* 1T-TiS2 (space group P-3m1): r2SCAN+D3(BJ) formation enthalpy -1.58 eV atom⁻¹ [lab value: formation enthalpy -407.1 kJ/mol (hexagonal, 298 K)]